DFT results

FeRe$_2$B in P6$_3$/mmc
functional: r2SCAN
computed E$_g$: 0.00 eV

MnReGe$_2$ in Pmc2$_1$
functional: r2SCAN
largest atomic magnetic moment: 3.28 μB
saturation magnetisation μ_0M_s: 0.00 T
magnitude of the spin polarisation of the Fermi-level density of states: 0.00 %
FM stabilisation energy against the most favourable competing order: -16 meV per magnetic atom

BaSrRuNbO6 in P63/mmc, (10-10) surface
functional: r2SCAN
electron work function: 3.40 eV

As2TeSeS in P21/m
functional: optB86b-vdW
volume: 26.2 Å^3/atom

TaMn$_2$Ba$_4$SbO$_{11}$F in Cm
functional: r2SCAN
ΔE$_f$: -2.82 eV per atom

Be4Ge5As6Po in F-43m, (110) surface
functional: r2SCAN
surface energy: 0.86 J m⁻²

CuScSi in P-62m
functional: r2SCAN
density: 4.90 g/cc
energy above the convex hull of competing phases: -46 meV per atom
cohesive energy E$_c$: 4.89 eV per atom
DOS at the Fermi level: 0.16 per eV per atom
measured: density 4.85 g/cm³ (Fe2P type, X-ray density, X-ray powder diffraction)

SrMnO2(SO4) in P-1
functional: r²SCAN+U
volume: 12.3 Å^3/atom

Mn$_3$Zn$_2$O$_8$ in P4$_3$32
functional: r²SCAN+U
G-modulus: 60 GPa
E: 161 GPa

V$_3$Ca$_4$O$_7$ in R-3
functional: r²SCAN+U
density: 4.23 g/cc
energy above the convex hull of competing phases: 34 meV per atom

MgCrRu2 in Fm-3m
functional: r2SCAN
remark: the magnetic order is undecided
largest atomic magnetic moment: 0.13 μB
saturation magnetisation μ_0M_s: 0.01 T
magnitude of the spin polarisation of the Fermi-level density of states: 21 %
FM stabilisation energy against the most favourable competing order: 0.0 meV per magnetic atom

RuFe$_2$Ge$_7$ in I4/mmm
functional: r2SCAN
volume: 15.2 Å^3/atom